Computed values

r²SCAN+rVV10 predicts that one Ne atom in amorphous Sc2O3 (at one cell's bottleneck, in a ring of 5 Sc and 5 O atoms, centred 1.52 Å from the nearest atom of the undisturbed glass, closest contact Ne to Sc 2.18 Å, at the transition state) (remark: a learned potential made the glass; bonds of the glass change; one of the path's saddles is unconfirmed, so the barrier may be too low; a lower path may be missing) has a QTAIM charge of Ne of -0.07 e, a greatest distance moved by any atom of the glass of 1.38 Å, a deformation energy of the glass of 1.29 eV and a strain energy not recovered on removing the gas of 0.44 eV.